Computed values

We ran r2SCAN+rVV10 on a Pca2_1 Hf0.5Zr0.5O2 (100) slab in vacuum (6 cation layers) (polar axis c, Hf and Zr in alternate planes, 1×2 cell, bare, doped with 1 Sr for Hf and 1 O vacancy per 51 Å² cell, dopants in the outermost cation layer at the face with the lower vacuum level before doping) (remark: this method missed its lab check) and found that its segregation energy from the film's middle (negative if favorable) is -2.062 eV per Sr.

We ran PBEsol on r2SCAN+rVV10 geometries on a substrate-free ZrO2 film 6 cation layers thick, cut parallel to the (101) plane of the tetragonal P42/nmc crystal (Miller indices based on a 3.6 × 3.6 × 5.2 Å unit cell, unpassivated, 1 Sr_Zr + 1 V_O per 45 Å² cell, Sr in the surface cation layer) (remark: the same calculation in r2SCAN+rVV10 missed its lab check; the doped film is only metastable with the dopants in the middle) and found that its segregation energy from the film's middle (negative if favorable) is -1.813 eV per Sr.